Computed values

- bare Ru(0001) versus α-cristobalite SiO2(101) with 4.9 NH2 per nm², initial uptake of tricarbonyl(trimethylenemethane)ruthenium with no inhibitor, precursor at 10 Pa: transition-state theory on rev-vdW-DF2//r2SCAN+rVV10 (no better than guessing on published processes) (remark: this method missed its lab check on sticking probabilities; first steps on ideal surfaces, not a film's selectivity; the limits are for a further step that takes 1 s or no time; the slab has a lower form; this approach missed its lab check on selectivity; uptake on Ru(0001) may be too high; uptake on aminated cristobalite may be too low) lower limit of log10 of the uptake rate on Ru(0001) over that on aminated cristobalite (150 °C) 13.2, lower limit of log10 of the uptake rate on Ru(0001) over that on aminated cristobalite (250 °C) 11.6, lower limit of log10 of the uptake rate on Ru(0001) over that on aminated cristobalite (350 °C) 10.5, upper limit of log10 of the uptake rate on Ru(0001) over that on aminated cristobalite (150 °C) 17.1, upper limit of log10 of the uptake rate on Ru(0001) over that on aminated cristobalite (250 °C) 15.4, upper limit of log10 of the uptake rate on Ru(0001) over that on aminated cristobalite (350 °C) 13.5